First-principles data

Within LDA, ordered NiGe0.25Si0.75 in R3 is found to have a N(E) within ~0.2 eV of EF of 0.356 states/eV per atom. Within r²SCAN, W2N (ditungsten nitride) in R-3m is found to have a N(E) within ~0.2 eV of EF of 0.545 states/eV per atom and a Fermi velocity averaged over the Fermi surface of 3.986 10⁵ m/s. Within PBEsol, NiAgCu2In2 in P-6m2 (at 3 GPa) is found to have a N(E) within ~0.2 eV of EF of 0.321 states/eV per atom. Within PBEsol, ZrTiSi2 in Pmn21 (+1.6% biaxial strain in the (010) plane) is found to have a N(E) within ~0.2 eV of EF of 0.308 states/eV per atom. Within r²SCAN, TiN (titanium nitride) is found to have a N(E) within ~0.2 eV of EF of 0.411 states/eV per atom and a Fermi velocity averaged over the Fermi surface of 7.255 10⁵ m/s. Within r²SCAN, zirconium titanium nitride (ZrTi2N3) in Immm (+0.5% (001) biaxial strain) is found to have a N(E) within ~0.2 eV of EF of 0.417 states/eV per atom, an energy difference ΔE with respect to the unstrained lattice of 0.943 meV atom⁻¹ and a half-trace of the in-plane stress tensor (compression negative) of 2.871 GPa. intermetallic TiWRu2 in P4/mmm was studied in PBEsol, where its N(E) within ~0.2 eV of EF equals 0.737 states/eV per atom and its Fermi velocity averaged over the Fermi surface equals 4.369 10⁵ m/s. Within AM05, B2 W0.5Mo0.5 in Pm-3m (optimized from the CsCl prototype) is found to have a N(E) within ~0.2 eV of EF of 0.537 states/eV per atom, a shear modulus (VRH average) of 145.3 GPa, an aggregate Young's modulus Y (VRH) of 376.2 GPa, a single-crystal elastic constant C11 of 530.5 GPa, a single-crystal elastic constant C12 of 192.4 GPa and a single-crystal elastic constant C44 of 131.3 GPa. Within PBE, ordered Nb0.25Ta0.75P in Pm (uniaxial strain ∥ [100]: -2.4%) is found to have a N(E) within ~0.2 eV of EF of 0.356 states/eV per atom, an energy difference ΔE with respect to the unstrained lattice of 4.803 meV atom⁻¹ and an axial stress under uniaxial loading (tensile positive) of -4.150 GPa. Within LDA, ordered TiGa0.5Al0.5 in P4/mmm (uniaxial strain ∥ [110]: +4.5%) is found to have a N(E) within ~0.2 eV of EF of 0.866 states/eV per atom and a Fermi velocity averaged over the Fermi surface of 3.378 10⁵ m/s. TiRh in P-6m2 (on the lattice of TiCo) was studied in PBE, where its N(E) within ~0.2 eV of EF equals 1.084 states/eV per atom and its Fermi velocity averaged over the Fermi surface equals 3.082 10⁵ m/s. Within PBE, ordered Ga0.75Al0.25 in I4/mmm (under an applied pressure of 16 GPa) is found to have a N(E) within ~0.2 eV of EF of 0.379 states/eV per atom.